First-principles data

a-InGaZnO4 obtained at a quenching rate of 270 K ps⁻¹, Zn atom (bonded to 4 O at 1.91 to 2.12 Å), defect-free, quenched sample 1 by r2SCAN with semicore states (remark: such values missed their lab check; a learned potential made the glass) → ⁶⁷Zn NMR quadrupolar coupling parameter C_Q -21.6 MHz
the reaction SiICH3* → CH3* + SiI* on Si-terminated TiSi(210) (axes b < c < a) by r2SCAN+rVV10//rev-vdW-DF2 (remark: not checked against measurements) → energy of reaction with all species adsorbed separately 0.74 eV
aqueous conversion of [MoO2(C2H5O2)(OH)(H2O)] (distorted octahedral, singlet, ligand bound by 1 alcohol O and 1 alcohol OH, protonated at coordinated alcohol O) to [MoO2(C2H5O2)(OH)] (trigonal bipyramidal, singlet, ligand bound by 1 alcohol O and 1 alcohol OH, protonated at coordinated alcohol O), balanced by liquid water; ligand, in any protonation state: ethylene glycol by LC-ωPBE-D3(BJ)/SMD//B3LYP-D4 with no outer waters (remark: not checked against measurements) → standard Gibbs energy change at 25 °C -2.2 kJ mol⁻¹
beta-Si3N4 (space group P63/m), Zn on Si's site, in its lowest form at each charge by HSE06 (remark: not checked against measurements) → ΔE_f (q = -2, E_F = E_VBM) at a hydrostatic volume change ΔV/V_0 = -1.5% 226 meV, ΔE_f (q = -2, E_F = E_VBM) at a hydrostatic volume change ΔV/V_0 = +1.5% -227 meV, formation energy at -2% (001) biaxial strain relative to the unstrained crystal, charge state -2, Fermi level at the valence band maximum 388 meV, formation energy at +2% (001) biaxial strain relative to the unstrained crystal, charge state -2, Fermi level at the valence band maximum -441 meV, ΔE_form (-1% strain, uniaxial stress ∥ [100], q = -2, E_F at VBM, most stable orientation) 13 meV, ΔE_form (+1% strain, uniaxial stress ∥ [100], q = -2, E_F at VBM, most stable orientation) -92 meV
gas-phase DEA reaction CH3Br + e⁻ → CH2Br⁻ + H by ωB97M-V//ωB97X-D3(BJ) (remark: not checked against measurements) → 0 K thermochemical threshold energy 3.36 eV
bare m-HfO2(-111) surface, C atom (bonded to 2 H and C, and to Hf of the surface; one of 2 alike) of intact adsorbed C2H4, coverage 0.76 per nm² by r2SCAN on r2SCAN+rVV10 geometries → Q_Bader of C (ground state) -0.10 e, C Bader charge (core-hole state, incl. hole charge) -1.25 e, ΔN_Bader of the adsorbate (core-hole state minus ground state, overestimates charge transfer) 0.20, spread of initial-state C 1s binding-energy shifts over like sites (maximum minus minimum) 0.11 eV
otherwise H-covered Si(110), reaction NH3(g) → NH2* + H* (dissociative adsorption) at two bonded surface atoms (bare Si and bare Si), 1.25 nm² cell by transition-state theory on HSE06-D3(BJ)//r2SCAN+rVV10 with a CCSD(T) cluster correction (remark: r2SCAN+rVV10 missed its lab check on barriers) → decadic logarithm of the rate per available site in 1/s, from the gas phase over the barrier, at 1 Torr and 400 °C 4.5, decadic logarithm of the rate per available site in 1/s, from the gas phase over the barrier, at 1 Torr and 600 °C 3.9, decadic logarithm of the rate per available site in 1/s, from the gas phase over the barrier, at 1 Torr and 800 °C 3.6, decadic logarithm of the rate per available site in 1/s, from the gas phase over the barrier, at 1 Torr and 1000 °C 3.5, log10(k/s⁻¹) from the adsorbed state at 400 °C 5.0, log10(k/s⁻¹) from the adsorbed state at 600 °C 6.8
gas-phase formation of MoOClF3 and SiH2ClF from MoOF4 and SiH2Cl2 via ligand exchange by transition-state theory with Eckart tunneling on ωB97M-V//ωB97X-D3(BJ) (remark: not checked against measurements) → log10 of the per-collision reaction probability at 100 °C in the high-pressure limit -12.2, log10 of the per-collision reaction probability at 200 °C in the high-pressure limit -10.7, log10 of the per-collision reaction probability at 300 °C in the high-pressure limit -9.7, log10 of the per-collision reaction probability at 400 °C in the high-pressure limit -9.0
free-standing (011) slab of polar orthorhombic (Pca21) Hf0.5Zr0.5O2 with 8 cation layers, polar axis c, Hf and Zr in alternate planes, with 1 × (O replaced by N on the positive face and O replaced by F on the negative face) per 37 Å² cell by r2SCAN+rVV10 (remark: not checked against measurements) → interplanar spacing of cation planes 1 and 2, indexed from the surface the polarization points toward 1.284 angstrom, interplanar spacing of cation planes 2 and 3, indexed from the surface the polarization points toward 2.006 angstrom, interplanar spacing of cation planes 3 and 4, indexed from the surface the polarization points toward 1.716 angstrom, interplanar spacing of cation planes 4 and 5, indexed from the surface the polarization points toward 1.842 angstrom, interplanar spacing of cation planes 5 and 6, indexed from the surface the polarization points toward 1.738 angstrom, interplanar spacing of cation planes 6 and 7, indexed from the surface the polarization points toward 1.875 angstrom
a-In–Ga–Zn–O with cation ratio In:Ga:Zn = 4:2:3, In atom (bonded to 5 O; to 6 O without the defect; 2.30 Å from the defect) at an O vacancy (charge +2; the missing O was bonded to 4 In; nearest metals In at 2.3 Å, In at 2.3 Å, In at 2.6 Å, In at 2.6 Å and In at 3.3 Å) by HSE06 on r2SCAN geometries (remark: such values missed their lab check, which had only other elements; a learned potential made the glass) → ¹¹⁵In NQCC (C_Q) -218 MHz
amorphous SiO2 with 4.1 OH per nm², reaction O-H* + Mo(NtBu)2(NMe2)2 → O-Mo(NtBu)2(NMe2)* + HNMe2 (Mo(NtBu)2(NMe2)2 = bis(tert-butylimido)bis(dimethylamido)molybdenum) at a full inhibitor layer of butylphosphonic acid (bound by BuPO3H2 + OH* → PC4H10O3* + H2O; 3.4 per nm²), less one molecule per cell,, 1.45 nm² cell, gas at 10 Pa by transition-state theory on optB88-vdW//r2SCAN+rVV10 (remark: not checked against measurements; a lower path may exist; one patch of a glass that a learned potential made; the slab has a lower form; with estimated vibrations) → log10(k/s⁻¹) from the adsorbed state at 250 °C -1.0
reaction Al(C2H5)2(Cp)* → Al(C2H5)(Cp)* + C2H5* on Al-terminated θ-CuAl2(001) by rev-vdW-DF2 (remark: this method missed its lab check) → activation energy from the adsorbed reactant 0.25 eV, transition-state energy referenced to the vapor-phase reactant -0.91 eV